DFT results

InBPSb [P3m1] by DFT-HSE06 => elastic modulus C44 38.82 GPa, polycrystalline Poisson's ratio ν (Hill average) 0.224, polycrystalline longitudinal sound velocity 5.262 km s⁻¹, transverse elastic wave velocity in the polycrystal 3.140 km s⁻¹, Debye characteristic temperature from elastic data 371.4 K
Ti₂MoRu [P4/mmm], neutral molybdenum antisite on the titanium site, 32-atom host supercell by DFT-PBEsol => DOS near E_F (about ±0.4 eV) 0.784 states/eV per atom
ordered MoS₀.₅Te₁.₅ [C2/m], 2D sheet, 1L by DFT (LDA) (remark: doubtful: it includes the strain energy of another functional's geometry) => formation energy per atom -0.4 eV/atom
Na₂ZnO₂ [P2₁/c], neutral vacancy on the sodium sublattice (site 1 of 2), 40-atom host supercell by DFT-r2SCAN => total spin magnetic moment of the cell 0.921 μB, highest spin moment of any atom 0.164 μB
Ag₂ZnAsS₄ [I4̄], silicon-for-arsenic substitution, site fraction 1/4 by DFT-PBEsol => DOS near E_F (about ±0.4 eV) 0.235 states/eV per atom
Ag2PdO2 [Immm], (010) surface, 6.7 Å film by DFT-r2SCAN => work function φ 4.8 eV
TiMo₂S₅Se [Cm], 2D sheet, thickness of 2 layers by r²SCAN+D3(BJ) (remark: doubtful) => electron affinity (EA) 6.0 eV
indium(III) bromide [C2/m], 2D sheet, 1L by r²SCAN+D3(BJ) => energy of cleavage 0.2 J m-2